crystal	space group	method	remark	effective mass of electrons [m0]
SrAcGaO4	I4mm	DFT (PBEsol)	-	0.54
rhombohedral Sr₂NaO₂Br	R3̄m	SG4	-	0.51
trigonal Si₅Sn	P3m1	BLYP	doubtful: the gap is so narrow that the bands may be inverted	0.30
YScSb2O8	I-4m2	DFT-LDA	-	0.38